HgSn6As18 in #166 by r2SCAN+rVV10 -> atomic volume 25.4 Å^3/atom
BiCu2SbS4 in #6 by r2SCAN+D4 -> atomic volume 20.8 Å^3/atom
Mg4Ag11Be in #38 by r²SCAN -> atomic volume 17.0 Å^3/atom
NaLiAl2Te4 in #121 by r2SCAN+rVV10 -> atomic volume 31.6 Å^3/atom
ordered Ge0.375Si0.625 in #164 by r2SCAN+rVV10 -> atomic volume 20.9 Å^3/atom
PdInSn in F-43m by r²SCAN -> atomic volume 22.1 Å^3/atom
Sc3SbS6 in #12 by r2SCAN+rVV10 -> atomic volume 22.4 Å^3/atom
Ho2ScHfRe6Os2 in P3m1 by r²SCAN -> atomic volume 17.5 Å^3/atom
KBa3Pb3Cl13 in #146 by r²SCAN -> atomic volume 32.9 Å^3/atom
Fe2Co4IrPt8Al in #123 by r²SCAN -> atomic volume 13.8 Å^3/atom
CsBS4 in P4/ncc by r2SCAN+rVV10 -> atomic volume 24.4 Å^3/atom
K7Ti4ON7 in #26 by r2SCANh -> atomic volume 19.0 Å^3/atom
La4Ga6BrF in #160 by r2SCAN+rVV10 -> atomic volume 24.1 Å^3/atom
TiV2Mn2Co in #164 by r²SCAN -> atomic volume 12.2 Å^3/atom
CuFe3O6 in #146 by r2SCAN+U -> atomic volume 10.0 Å^3/atom
LiSi2N3 in #36 by LDA -> atomic volume 9.5 Å^3/atom